{"formula": "At6F3LaSc2", "sg": "Cm", "case": "same cell size and shape as LaY2F3At6", "xc": "DD-RSH-CAM", "calculated band-gap energy [eV]": 3.19}
{"formula": "CHfNb", "sg": "R3m", "case": "same cell size and shape as TiNbC", "xc": "SOGGA", "near-Fermi-level density of states (DOS, window half-width ≈ 0.2 eV) [states/eV per atom]": 0.610, "average band velocity magnitude at EF [10⁵ m/s]": 4.075, "direction-averaged Drude plasma frequency [eV]": 5.051, "intraband plasma energy for polarisation parallel to the basal plane [eV]": 4.872, "Drude ħω_p (c-axis component) [eV]": 5.391, "orientation-averaged ρλ product [10⁻¹⁶ Ω m²]": 9.789}
{"formula": "PbSe6Sn5", "sg": "C2/m", "case": "[001], [010] shear strain component = +1.2%", "xc": "HISS", "strain energy [meV atom⁻¹]": 0.406, "shear stress τ [GPa]": 0.407}
{"formula": "S6SrTa2", "sg": "P-31m", "xc": "HSE06", "electron effective mass [m_0]": 1.00}
{"formula": "NV2Zr", "sg": "Cmmm", "xc": "HSE06", "near-Fermi-level density of states (DOS, window half-width ≈ 0.2 eV) [states/eV per atom]": 0.608, "average band velocity magnitude at EF [10⁵ m/s]": 3.106}
{"formula": "MgTe", "sg": "Fm-3m", "xc": "r2SCAN", "ω_max(Γ) of the simulation cell [1/cm]": 168.2}
{"formula": "Ba2SrCa7Cd2", "sg": "I4mm", "xc": "PET-OMat-S (machine-learned potential)", "Hill-averaged shear modulus GH [GPa]": 8.81, "VRH-averaged elastic modulus E [GPa]": 22.31, "elastic stiffness c11 [GPa]": 25.49, "elastic stiffness c12 [GPa]": 11.09, "elastic stiffness c13 [GPa]": 12.62, "elastic stiffness c33 [GPa]": 19.76}
{"formula": "Ti3Mo2Pt", "sg": "P4/mmm", "xc": "EAM (force field)", "bulk modulus [GPa]": 174}
{"formula": "AlAu2Cu9", "sg": "P-3m1", "xc": "BLYP", "mean atomic volume [Å^3/atom]": 14.2}
{"formula": "Cu2GeS2Te", "sg": "Imm2", "xc": "r2SCAN", "a-axis length [Å]": 3.937, "unit-cell edge length b [Å]": 11.47, "c lattice constant [Å]": 5.545, "crystal density [g cm⁻³]": 5.193, "average distance from each atom to its closest neighbor [Å]": 2.323, "distance from tellurium to the closest atom in its first coordination shell [Å]": 2.608}
{"formula": "Li2Rb2Te4Zr", "sg": "C222", "xc": "PET-OMAD-S (machine-learned potential)", "mean atomic volume [Å^3/atom]": 34.6}
{"formula": "ScSb3Se2Te4", "sg": "Pm", "xc": "SevenNet-0+D3(BJ) (machine-learned potential)", "mean atomic volume [Å^3/atom]": 29.2}
{"formula": "Hf3Sn2Zr", "sg": "P-4m2", "case": "(001)-plane biaxial strain: -1.5%", "xc": "r2SCAN", "remark": "without LO-TO splitting", "top zone-centre optical mode [1/cm]": 240}
{"formula": "LaNa2ScTe4", "sg": "P2/m", "xc": "r2SCAN", "directionally averaged hole effective mass (harmonic mean) [m_0]": 0.417, "ω_max(Γ) of the simulation cell [1/cm]": 211.1}
{"formula": "Cs4FI3", "sg": "Pm-3m", "xc": "PBEsol", "electron effective mass [m_0]": 0.37}
{"formula": "BrCl4Cs2ITh", "sg": "I4mm", "xc": "PBEsol", "remark": "doubtful: the cell and its end members may not have kept one structure", "enthalpy of mixing ΔH_mix from the I4mm end members Cs2ThBr5I and Cs2ThCl5I [meV atom⁻¹]": -0.787}
{"formula": "Fr2PbCl4", "sg": "I4/mmm", "xc": "HSE06", "lowest optical phonon frequency at Γ (imaginary shown as negative) [1/cm]": 11.57}
{"formula": "ScAl5N6", "sg": "P3m1", "xc": "PBEsol", "extraordinary minus ordinary refractive index": 0.005}
{"formula": "FIrS", "sg": "P3m1", "case": "at 6 GPa", "xc": "vdW-DF-C09", "calculated band-gap energy [eV]": 0.73}
{"formula": "NbNiSn", "sg": "F-43m", "xc": "HSE06", "elastic stiffness c44 [GPa]": 71.57, "VRH Poisson's ratio": 0.302, "longitudinal acoustic velocity (polycrystalline average) [km/s]": 5.491, "polycrystalline transverse sound velocity [km/s]": 2.922, "ΘD (elastic) [K]": 374.2}
{"formula": "As3Ga3InN", "sg": "Pm", "case": "+1.2% uniaxial strain parallel to [001]", "xc": "PET-MAD-S 1.6 (machine-learned potential)", "mean atomic volume [Å^3/atom]": 20.9}
{"formula": "AlBiCdTe", "sg": "R3m", "xc": "PBEsol", "bulk modulus [GPa]": 42}
{"formula": "FeGe2LaMn", "sg": "I-4m2", "xc": "PET-OMat-S (machine-learned potential)", "mean atomic volume [Å^3/atom]": 18.1}
{"formula": "Br6CsIn2Rb", "sg": "Cm", "xc": "PBEsol", "remark": "without LO-TO splitting", "top zone-centre optical mode [1/cm]": 227}